- the gas-phase dissociative electron attachment e⁻ + Ta(NEt)H3 → Ta(NEt)H2 + H⁻: CCSD(T)//ωB97X-D3(BJ) (remark: not checked against measurements) thermochemical threshold energy at 0 K 2.71 eV
- formation of the WO⁺/Br⁻ ion pair in electron collisions with free WOBr molecules: B2GP-PLYP-D3(BJ)//ωB97X-D3(BJ) (remark: not checked against measurements) thermochemical threshold energy at 0 K 8.53 eV
- amorphous In-Zn-O with In:Zn = 5:1, In atom (bonded to 5 O and 1 H; to 6 O without the defect; 2.31 Å from the defect) at an O vacancy holding one H (charge +1; as H on metal; the missing O was bonded to 3 In and 1 Zn; nearest metals In at 2.0 Å, Zn at 2.5 Å, In at 2.6 Å, In at 2.8 Å and In at 3.0 Å): r²SCAN (remark: not checked against measurements; a learned potential made the glass; without the cell's charged background, about 0.2 eV higher per unit of positive charge; with the core hole its sign may differ) initial-state In 1s binding-energy shift (relative to its element's mean in the defect-free film) 0.17 eV, initial-state In 1s binding-energy shift (relative to the same atom without the defect) 0.16 eV
- (010) surface of YF$_3$, ligand transfer F* + Hhfac → hfac* + HF, which hands hfac to a top Y atom (originally bonded to 8 F), lateral cell area of 1.66 nm²: HSE06-D3(BJ)//r²SCAN+rVV10 (remark: r2SCAN+rVV10 missed its lab check on barriers) activation barrier (from the adsorbed state) 0.63 eV, transition-state energy (relative to the separated reactants) -0.38 eV, reverse barrier (from the adsorbed products) 0.16 eV
- IrAl (Pm-3m), antisite disorder, long-range order parameter 0.91, where 1 is ordered and 0 random: PBEsol (remark: a cell changed shape, which a film might not allow) root-mean-square displacement of the atoms from their lattice sites 0.14 Å, largest principal strain against the perfect crystal at equal volume (in any cell, uncertain by up to 2 points) 3.8 %
- amorphous InGaZnO$_4$ with a low mass density of 5.53 g cm⁻³, Ga atom (bonded to 5 O at 1.91 to 1.99 Å), melt-quench model no. 2, without defects: HSE06 on r²SCAN geometries (remark: such values missed their lab check; a learned potential made the glass) quadrupole coupling C_Q of ⁷¹Ga 16.2 MHz
- zinc-blende AlP (F-43m), As on Al's site, charge +2, no free-carrier scattering, 1e20 defects/cm³: PBEsol (partly with r²SCAN force constants) + T-matrix and Boltzmann transport (remark: the same calculation in r2SCAN missed its lab check on dopants that give free carriers; the defect's scattering is probably a little low) lattice thermal conductivity at 200 K 73.8 W/(m K), lattice thermal conductivity at 400 K 38.5 W/(m K), lattice thermal conductivity at 600 K 26.2 W/(m K)
- amorphous TiO2 with 4.1 OH per nm², reaction O-H* + TiCl4 → O-TiCl3* + HCl, 1.46 nm² cell: r²SCAN+rVV10 (remark: one patch of a glass that a learned potential made) H-Cl distance at the transition state (a bond that the reaction forms) 1.46 Å, Ti-O distance at the transition state (a bond that the reaction forms) 1.98 Å, O-H distance at the transition state (a bond that the reaction breaks) 1.33 Å, Ti-Cl distance at the transition state (a bond that the reaction breaks) 3.43 Å, lower bound on the transition state's imaginary frequency 502 cm-1, zero-point correction to the transition-state energy (relative to the separated reactants) -0.09 eV
- TiN(100) (clean surface), surface Ti atom (bonded to 5 N, and to Si of the adsorbate; 0.1 Å below the adsorbate-free surface's top heavy atom) beside reacted Si(nPr)Cl3 (split into C3H7Cl2Si (on Ti) and Cl (on Ti)), coverage 0.86 × 10¹⁴ cm⁻²: r²SCAN on r²SCAN+rVV10 geometries (remark: other products may be lower) Bader charge of Ti (ground state) 1.80 e, Bader charge of Ti (with the core hole, counting its charge) 1.41 e
- Ir (Fm-3m), free-standing 1.11 nm thick (111) film, 5 atomic layers, with 7.8 F atoms/nm² adsorbed in an ordered layer on the top face, 300 K, current along [10-1]: RPBE on rescaled r²SCAN geometries (remark: not checked against measurements) ballistic conductance per width 21.0 G₀/nm, ballistic conductance per cross-sectional area 1.45 ×10¹⁵ S/m², ratio to the bulk's ballistic conductance per area 0.728, ratio to the bulk's conductivity (at the same constant relaxation time) 0.498, ratio to the clean film's ballistic conductance (along the same crystal direction) 0.809
- anatase polymorph of TiO$_2$ with 1 Mg and 2 Sb incorporated substitutionally at Ti sites for every 8 formula units, lowest-energy configuration found, zero stress, space group P2: r²SCAN+rVV10 (remark: not checked against measurements) mean bond length of Ti 1.944 Å, effective coordination number of Ti 5.7, mean bond length of Sb 1.971 Å, effective coordination number of Sb 6, mean bond length of Mg 2.059 Å, effective coordination number of Mg 5.9
- O interstitial in amorphous In-Ga-Zn-O (In:Ga:Zn = 3:1:1), at a site where it rests at charge 0 as a peroxide ion, with O bonded to Zn at 2.01 Å, Zn at 2.01 Å, Zn at 2.09 Å, and O bonded to Zn at 1.95 Å, In at 2.42 Å, Zn at 2.46 Å: DD-PBE0 (remark: a learned potential made the glass; not checked against measurements, and a related check on crystals missed; a single hole may be bound too weakly; one site in one model) effective correlation energy U -0.93 eV
- zinc oxide (ZnO), Au-for-Zn substitution ($\mathrm{Au_{Zn}}$), charge state -1, off-center Au, free-carrier scattering neglected, defect concentration 1×10²⁰ cm⁻³, directionally averaged: HSE06 (partly with r²SCAN force constants) + T-matrix and Boltzmann transport (remark: the same calculation in r2SCAN missed its lab check on dopants that give free carriers) lattice thermal conductivity at 300 K (with only the defect's mass change) 33.2 W/(m K)
- gaseous AsH2(OiPr), name: isopropoxyarsine: PBE0-D3(BJ)//ωB97X-D3(BJ) (remark: not checked against measurements) vertical ionization energy 9.71 eV
- H interstitial near the interface of SiO$_2$ and Si$_{0.75}$Ge$_{0.25}$(001) strained to Si, 0.4 Å into the amorphous SiO2 from interface 1, bonded to 1 Si at charge +1, bonded to 1 Si at charge -1, Fermi level at the VBM of Si0.75Ge0.25, against H2 molecules: HISS (remark: one site in one model; includes a wider rearrangement of the stack; not checked against measurements) formation energy (charge -1) 1.52 eV
- OH-terminated SiO$_2$(101) (α-cristobalite, single silanols, 4.9 OH nm⁻²), etch step (*O)3SiCl + HF(g) + H2O(g) → (*O)3SiF + HCl(g) + H2O(g) (HF replacing Cl, with H2O as the proton's relay), periodic slab with a lateral area of 1.63 nm²: r²SCAN+rVV10 zero-point correction to the activation barrier (from the adsorbed state) -0.01 eV, zero-point correction to the transition-state energy (relative to the separated reactants) 0.16 eV, zero-point correction to the co-adsorption energy of both molecules before reaction 0.17 eV, zero-point correction to the reaction energy (from the separated reactants to the separated products) -0.03 eV
- amorphous 2:1:2 indium-gallium-zinc oxide, O atom (of a hydroxyl; neighbours Zn at 1.90 Å (which has 4 O), In at 2.10 Å (6 O); H at 1.011 Å; 1.01 Å from the defect) at interstitial H (charge -1; as a hydroxyl; nearest metals Zn at 2.3 Å, Zn at 2.4 Å, In at 2.5 Å, In at 2.7 Å and In at 3.3 Å): HSE06 ΔSCF on r²SCAN geometries (remark: a learned potential made the glass; metals trap two of the electrons, and in HSE06 such forms are almost never as stable as charge +1; includes a lasting rearrangement of the glass; without the cell's charged background, about 0.2 eV higher per unit of positive charge) core-level O 1s binding-energy shift (relative to its element's mean in the defect-free film) 0.32 eV
- beta-gallium(III) oxide, B-for-Ga substitution adjacent to a vacancy on the Ga sublattice ($\mathrm{B_{Ga}}$–$\mathrm{V_{Ga}}$), ground-state configuration along the migration path: PBEsol (remark: a rival form or path lies close; not checked against measurements) lowest principal value of the elastic dipole (positive if it expands the crystal) (charge -3, Fermi level at the valence band top) -6.7 eV, middle principal value of the elastic dipole (positive if it expands the crystal) (charge -3, Fermi level at the valence band top) 0.1 eV, highest principal value of the elastic dipole (positive if it expands the crystal) (charge -3, Fermi level at the valence band top) 9.3 eV
- Ta$_2$AlC MAX phase: HSE06 (remark: not checked against measurements) ballistic conductance per area (across the (0001) plane) 0.236 ×10¹⁵ S/m², ballistic conductance per area (across the (10-10) plane) 0.637 ×10¹⁵ S/m², ballistic conductance per area (across the (11-20) plane) 0.654 ×10¹⁵ S/m², ballistic conductance per area (across the (10-11) plane) 0.629 ×10¹⁵ S/m², ballistic conductance per area (mean over all planes) 0.541 ×10¹⁵ S/m²
- gas-phase reaction GeCl2(OMe2) → GeCl2 + Me2O: r²SCAN-D4//PBE0-D3(BJ) (remark: not checked against measurements) bond dissociation enthalpy at 298 K 64.6 kJ/mol
- (2×1) reconstruction of clean Si(001), band of the twist of SiH2 bonded to C and Si (mixed with the rock of CH3 bonded to Si; one mode per cell) at the reacting site after the step SiH3CH3(g) → SiH2CH3* + H* (at the two atoms of one dimer (bare Si and bare Si)), lateral cell size 2.4 nm²: PBEsol (remark: not checked against measurements; the product may have lower forms) infrared intensity (per cell, field normal to the surface) 0.0 km/mol
- 4-formula-unit SrTiO$_3$ perovskite supercell with 1 Zr substituted for Ti, biaxially strained (111) film, ε = -2%, space group P1: r²SCAN+rVV10 (remark: not checked against measurements; for one orientation of the dopants) mean bond length of Sr 2.700 Å, shortest bond of Sr 2.507 Å, effective coordination number of Sr 10.4, largest displacement of Sr from its ideal site 0.12 Å, mean bond length of Zr 2.055 Å, shortest bond of Zr 2.044 Å
- amorphous 4:2:3 indium-gallium-zinc oxide, O atom (bonded to 2 In and 1 Ga at 1.84 to 2.09 Å), melt-quench model no. 1, without defects: LAK on r²SCAN geometries (remark: such values missed their lab check; a learned potential made the glass) quadrupole coupling C_Q of ¹⁷O 3.93 MHz
- Al$_2$O$_3$ in non-crystalline form, reaction Al-O + H2S → Al-SH + H-O of one molecule with one Al-O bond, at a typical 1.75 Å bond making Al–O–Al angles of 123° and 132°, target Al bonded to 4 O, leaving O to 3 Al: PBE0-D3(BJ) on r²SCAN+rVV10 geometries (remark: not checked against measurements; a learned potential made the glass; other bonds change too; the search is unsure in glasses with a metal) energy of the molecule beside the bond before it reacts (relative to the free gas and the empty glass) 2.06 eV